{"compound": "AgAuS₄", "space_group": "P2/c", "system": "(001) in-plane biaxial strain of +3%", "method": "HSE06", "lattice constant a [Å]": 8.284, "lattice constant b [Å]": 4.519, "lattice constant c [Å]": 8.498, "density [g/cm³]": 5.386, "mean distance to the nearest neighbour [Å]": 2.185, "shortest distance from S to its first shell of neighbours [Å]": 2.038}
{"compound": "F₃InV", "space_group": "Pm3̄m", "method": "r2SCAN", "lattice constant a [Å]": 4.179, "density [g/cm³]": 5.069, "mean distance to the nearest neighbour [Å]": 2.262}